{"compound": "La8Pt2Se2TeS3", "space_group": "C2/m", "system": "-2.25% biaxial strain in the (100) plane", "method": "PBEsol", "density of states within about 0.4 eV of the Fermi energy [states/eV per atom]": 0.592, "strain energy [meV per atom]": 16.53, "mean in-plane stress σ_∥ (positive = tensile) [GPa]": -4.765}
{"compound": "Au3 In6 Pd1", "space_group": "No. 156", "method": "PBEsol", "density of states within about 0.2 eV of the Fermi energy [states/eV per atom]": 0.371}